adsorbate-free (100) surface of Si$_{0.5}$Ge$_{0.5}$ with p(2×2)-ordered tilted dimers, C atom (bonded to 3 F and C; one of 2 alike) of intact adsorbed hexafluoroacetylacetone (enol), adsorbed at an areal density of 0.82/nm²; r2SCAN ΔSCF on r2SCAN+rVV10 geometries (remark: not checked against measurements; one random arrangement of the alloy); initial-state part of the C 1s shift (relative to C bonded to 3 F and C in gaseous Hhfac, 1.34, 1.34, 1.34 and 1.52 Å from its heavy neighbours) -0.55 eV
sapphire (aluminium oxide), C$_{\mathrm{Al}}$, charge +3, C1 but nearly C3 symmetry, local vibrational mode: the 2nd highest of 3; HSE06 at r2SCAN's lattice (remark: its lab check passed, but had no case like this); harmonic wavenumber 1428 cm-1
amorphous InGaZnO$_{4}$ network, reaction Zn-O + H2O → Zn-OH + H-O of one molecule with one Zn-O bond, at one 1.97 Å bond picked for a low transition state, with the attacked Zn bonded to 4 O, and the leaving O to 2 Zn and 2 In at angles of 84°, 113° and 166° to the bond, at the transition state; r2SCAN+rVV10 (remark: a learned potential made the glass; other bonds change too; the attacked bond doesn't fully break); imaginary wavenumber with the rest of the glass held still 64 cm-1; distance from the attacked Zn to the leaving O 2.46 Å; distance from the attacked Zn to the molecule's O 2.22 Å; distance from the molecule's O to the transferred H 1.12 Å; distance from the leaving O to the transferred H 1.34 Å
α-cristobalite SiO$_{2}$(101) slab with single (Q3) silanols at a coverage of 4.9 nm⁻², C atom (bonded to 2 H and 2 C; one of 2 alike) of intact adsorbed Mg(EtCp)2, adsorbed at an areal density of 0.61/nm²; r2SCAN+rVV10; shortest bond length C-H 1.09 Å; longest bond length C-H 1.10 Å; shortest bond length C-C 1.50 Å; longest bond length C-C 1.53 Å; height above the adsorbate-free surface's top heavy atom 2.3 Å
diamond cubic silicon (Fd$\bar{3}$m), Fe$_{\mathrm{Si}}$, charge 0, spin 2, about Cs symmetry, nucleus: Si with 3 Si at 2.33 to 2.37 Å and 1 Fe at 2.39 Å, 2.39 Å from the atom with the most spin, mean of 2 alike; r2SCAN on HSE06 geometries; net spin on the atom (in its Voronoi cell) 0.085 electrons
iron (Im$\bar{3}$m), under (110)[1$\bar{1}$0] shear, all other stress components relaxed; PBEsol; magnetic moment (per 1-atom cell, at 17.5% shear strain) 2.16 μB; magnetic moment (per 1-atom cell, at 21% shear strain) 2.17 μB; magnetic moment (per 1-atom cell, at 24.5% shear strain) 2.16 μB
gas-phase reaction MoO2HBr → MoO2 + HBr; ωB97M-V//PBE0-D3(BJ) (remark: not checked against measurements); reaction enthalpy at 298 K 303.1 kJ/mol; Gibbs energy of reaction at 298 K and 1 bar 259 kJ/mol; Gibbs energy of reaction at 500 K and 1 bar 229 kJ/mol; Gibbs energy of reaction at 700 K and 1 bar 200 kJ/mol
amorphous Si$_{3}$N$_{4}$ (4.3 NH$_{2}$/nm², 4.3 NH/nm²) after the reaction Mo(cht)(CO)$_{3}$ → Mo(cht)(CO)$_{2}$* + CO, reaction Mo(cht)(CO)2* + H2 → Mo(cht)(CO)2(H2) (which leaves the surface), 1.16 nm² slab cell, gas phase at 10 Pa; transition-state theory on r2SCAN+rVV10 (remark: not checked against measurements; a lower path may exist; its edge-sharing tetrahedra may be unusually reactive; one patch of a glass that a learned potential made; the slab has a lower form); log10 of the net rate per site in s⁻¹, ignoring competing reactions (150 °C) -8.0; log10 of the net rate per site in s⁻¹, ignoring competing reactions (250 °C) -5.7; log10 of the net rate per site in s⁻¹, ignoring competing reactions (350 °C) -4.2; log10 of the net rate per site in s⁻¹, ignoring competing reactions (450 °C) -3.0